Simulation summary

compound  space group  case  functional  result
HfSiO4  P-6m2, #187  +2% (10-10) biaxial strain  SevenNet-0 (machine-learned potential)  strain energy per atom 6.688 meV per atom; ⟨σ_∥⟩ (tension positive) 2.329 GPa
ordered Ge0.125Si0.875C  R3m, #160  +1.6% (0001) biaxial strain, out-of-plane dimension fixed  PET-OMat-S (machine-learned potential)  strain energy per atom 9.099 meV per atom; ⟨σ_∥⟩ (tension positive) 8.223 GPa
lead selenide (PbSe)  Cmcm, #63  uniaxial ε_[100] = +2.4%, ε_⊥ = 0  rev-vdW-DF2  strain energy per atom 3.908 meV per atom; uniaxial stress (tension positive) 1.810 GPa
α-Si3N4  P31c, #159  [1-100] axis strained uniaxially by +1.5%  GGA-PBEsol  strain energy per atom 2.374 meV per atom; uniaxial stress (tension positive) 4.958 GPa